We ran GGA-PBEsol on a free-standing 2D crystal of Al6SSe5 (strained +1% along both in-plane axes) and found that its theoretical smallest direct gap is 1.959 eV. We ran PBE+U on O13Pb4V4 (No. 1) and found that its lattice constant a is 7.189 Å, its lattice constant b is 7.293 Å and its lattice constant c is 7.300 Å. We ran r²SCAN on PdS2Te2Ti (No. 10) and found that its formation energy is -0.64 eV per atom. We ran PBEsol+D3 on dicalcium cuprate (No. 71) (+3.6% [001]/[100] shear strain) and found that its density of states within about 0.2 eV of the Fermi level is 0.119 states/eV per atom. We ran PBE+D3(BJ) on BiInSe2Te (No. 160) and found that its formation energy is -0.35 eV per atom. We ran GGA-PBE on α-Ti (P63/mmc) and found that its bulk modulus is 112 GPa. In experiments on Ti (P63/mmc), the bulk modulus is 105 GPa (polycrystal, 298 K). We ran PET-OMAD-S (machine-learned potential) on ordered Ge0.5Si0.5O2 (No. 173) ([0001] axis strained uniaxially by -1.5%) and found that its volume is 16.6 Å³ per atom. We ran GGA-PBEsol on AlW (No. 67) and found that its density of states within about 0.2 eV of the Fermi level is 0.587 states/eV per atom and its mean Fermi velocity is 4.801 10⁵ m/s. When Mn6N2PdRu (No. 123) is calculated with SevenNet-l3i5 (machine-learned potential), the volume is 11.8 Å³ per atom. When H2MgNi (No. 123) (+3% isotropic strain within the (001) plane) is calculated with GGA-PBE (remark: doubtful), the energy relative to the unstrained cell is 10.85 meV/atom. When CuPt-type In0.5Ga0.5As (+3% isotropic strain within the (0001) plane) is calculated with r²SCAN+D3(BJ), the energy relative to the unstrained cell is 18.52 meV/atom and the mean in-plane stress, positive in tension is 3.761 GPa. When bismuth(III) telluride (No. 166) is calculated with r²SCAN+D4, the mean electron effective mass is 0.13 electron masses. In the lab, it shows an electron mass of 0.58 m_e (tetradymite, density-of-states). When tetragonal hafnium(II) hydride is calculated with LDA, the theoretical band gap is 0.00 eV. We ran rSCAN on a free-standing 2D crystal of molybdenum dioxydibromide (strained +1% along both in-plane axes) and found that its theoretical smallest direct gap is 1.798 eV. When Sc4InYN6 (Cm) is calculated with PET-OMAD-S (machine-learned potential), the bulk modulus is 186 GPa. When scandium orthoaluminate (No. 161) (+0.8% isotropic strain within the (0001) plane) is calculated with PET-OMat-S (machine-learned potential), the energy relative to the unstrained cell is 1.883 meV/atom and the mean in-plane stress, positive in tension is 3.627 GPa.